DFT results

* B2 K1 La1 Na2 Pd6 [P6/mmm]: r2SCAN density 6.57 g/cm³, cohesive energy 4.07 eV/atom, states at Fermi level 0.365 per eV per atom
* B3 Br1 H12 Na4 [I-42m], (100)-oriented surface: r2SCAN+rVV10 semilocal electron affinity 0.44 eV, semilocal ionisation energy 7.00 eV
* Au1 Er1 Mg1 [P-62m]: r2SCAN volume 22.0 Å³/atom
* Fe3 Ni1 O6 [P1]: r2SCAN+U (remark: the magnetic order is undecided) net moment 0.40 μB/atom